Calculations on monoclinic OsSbS (P21/c) (evaluated at temperature T = 600 K) with r2SCAN yield a 100 × F_cubic/F_harmonic at classical thermal displacements of 16, a 100 × τ_4ph⁻¹/τ_total⁻¹ for heat-carrying modes of 6 and a coherence contribution to lattice thermal conductivity in percent of 1.
Calculations on SnGeTe2 (Pm) (at 300 K) with r2SCAN+rVV10 yield a 100 × F_cubic/F_harmonic at classical thermal displacements of 24, a 100 × τ_4ph⁻¹/τ_total⁻¹ for heat-carrying modes of 13 and a coherence contribution to lattice thermal conductivity in percent of 4.
Calculations on triclinic MnAl2Se3S (P1) (evaluated at temperature T = 600 K) with r2SCAN yield a 100 × F_cubic/F_harmonic at classical thermal displacements of 26, a 100 × τ_4ph⁻¹/τ_total⁻¹ for heat-carrying modes of 16 and a coherence contribution to lattice thermal conductivity in percent of 3.
Calculations on CuCd2InS4 (I-42m) (at 300 K) with r2SCAN yield a 100 × F_cubic/F_harmonic at classical thermal displacements of 23, a 100 × τ_4ph⁻¹/τ_total⁻¹ for heat-carrying modes of 23 and a coherence contribution to lattice thermal conductivity in percent of 2.
With r2SCAN, we obtain for hexagonal CoRu7 (P-6m2) (evaluated at temperature T = 300 K) a 100 × F_cubic/F_harmonic at classical thermal displacements of 13, a 100 × τ_4ph⁻¹/τ_total⁻¹ for heat-carrying modes of 13 and a coherence contribution to lattice thermal conductivity in percent of 1.
With r2SCAN, we obtain for orthorhombic BiSc2IrO8 (Cmmm) (evaluated at temperature T = 300 K) a 100 × F_cubic/F_harmonic at classical thermal displacements of 14, a 100 × τ_4ph⁻¹/τ_total⁻¹ for heat-carrying modes of 4 and a coherence contribution to lattice thermal conductivity in percent of 2.
With r2SCAN, we obtain for rhombohedral CdGaPS (R3m) (evaluated at temperature T = 600 K) a 100 × F_cubic/F_harmonic at classical thermal displacements of 26, a 100 × τ_4ph⁻¹/τ_total⁻¹ for heat-carrying modes of 27 and a coherence contribution to lattice thermal conductivity in percent of 1.
Calculations on monoclinic CoTi2O2(PO4)2 (P21/c) (evaluated at temperature T = 600 K) with r2SCAN+U yield a 100 × F_cubic/F_harmonic at classical thermal displacements of 19, a 100 × τ_4ph⁻¹/τ_total⁻¹ for heat-carrying modes of 15 and a coherence contribution to lattice thermal conductivity in percent of 32.
Calculations on RhBO3 (R-3c) (at 300 K) with r2SCAN yield a 100 × F_cubic/F_harmonic at classical thermal displacements of 12, a 100 × τ_4ph⁻¹/τ_total⁻¹ for heat-carrying modes of 3 and a coherence contribution to lattice thermal conductivity in percent of 1.
With r2SCAN, we obtain for monoclinic NaSbS2 (evaluated at temperature T = 300 K) a 100 × F_cubic/F_harmonic at classical thermal displacements of 22, a 100 × τ_4ph⁻¹/τ_total⁻¹ for heat-carrying modes of 11 and a coherence contribution to lattice thermal conductivity in percent of 15.
Calculations on orthorhombic Rb3Fe2S4 (Pnma) (evaluated at temperature T = 300 K) with r2SCAN+rVV10 yield a 100 × F_cubic/F_harmonic at classical thermal displacements of 24, a 100 × τ_4ph⁻¹/τ_total⁻¹ for heat-carrying modes of 9 and a coherence contribution to lattice thermal conductivity in percent of 18.
With r2SCAN+U, we obtain for cubic MgVO2 (Fd-3m) (evaluated at temperature T = 300 K) a 100 × F_cubic/F_harmonic at classical thermal displacements of 15 and a 100 × τ_4ph⁻¹/τ_total⁻¹ for heat-carrying modes of 5.
With r2SCAN+rVV10, we obtain for monoclinic MgSn5Te6 (C2/m) (evaluated at temperature T = 300 K) a 100 × F_cubic/F_harmonic at classical thermal displacements of 26 and a 100 × τ_4ph⁻¹/τ_total⁻¹ for heat-carrying modes of 17.
With r2SCAN, we obtain for MoO3 (P63/m) (at 300 K) a 100 × F_cubic/F_harmonic at classical thermal displacements of 15, a 100 × τ_4ph⁻¹/τ_total⁻¹ for heat-carrying modes of 17 and a coherence contribution to lattice thermal conductivity in percent of 6.
Calculations on tetragonal LaMnO4 (I41/amd) (evaluated at temperature T = 600 K) with r2SCAN+U yield a 100 × F_cubic/F_harmonic at classical thermal displacements of 22, a 100 × τ_4ph⁻¹/τ_total⁻¹ for heat-carrying modes of 15 and a coherence contribution to lattice thermal conductivity in percent of 11.
With r2SCAN, we obtain for orthorhombic EuZrS3 (Pnma) (evaluated at temperature T = 600 K) a 100 × F_cubic/F_harmonic at classical thermal displacements of 26, a 100 × τ_4ph⁻¹/τ_total⁻¹ for heat-carrying modes of 22 and a coherence contribution to lattice thermal conductivity in percent of 26.